We ran r²SCAN on monoclinic Zr₆Co₂N(104̄) surface (P2₁/c) (nonmagnetic calculation) and found that its specific surface energy is 1.86 J/m².

When the (10-1) surface of Fe4Ti2O9 (Cc) is calculated with r²SCAN, the specific surface energy is 1.05 J/m².

When cubic ordered Mg₀.₇₅Zn₀.₂₅S(211) surface (P4̄3m) is calculated with r2SCAN+rVV10, the specific surface energy is 1.01 J/m².

We ran r²SCAN on the (331) surface of HfW15B16 (C2) and found that its specific surface energy is 2.64 J/m².

We ran r2SCAN+rVV10 on orthorhombic Sc₂Ge(103) surface (Pnma) and found that its specific surface energy is 1.62 J/m².

We ran r2SCAN+U on orthorhombic Cu₂NiTeO₆(111) surface (I2₁2₁2₁) (remark: may be polar) and found that its specific surface energy is 1.13 J/m².

When orthorhombic ScPd₂Sn₂(103) surface (Pmmn) is calculated with r²SCAN, the specific surface energy is 1.10 J/m².

When orthorhombic Ba₈Sr₈HfTi₁₅O₄₈(001) surface (Imm2) is calculated with r²SCAN, the specific surface energy is 1.07 J/m².

We ran r²SCAN on the (10-10) surface of Hf3Al (P63/mmc) and found that its specific surface energy is 2.11 J/m².

When the (0001) surface of ScMoSi (P-62m) is calculated with r²SCAN, the specific surface energy is 2.04 J/m².

When hexagonal TiReSi(112̄1) surface (P6̄2m) is calculated with r²SCAN, the specific surface energy is 2.69 J/m².

When orthorhombic Sc₄GaS₂(012) surface (Cmcm) is calculated with r2SCAN+rVV10, the specific surface energy is 1.37 J/m².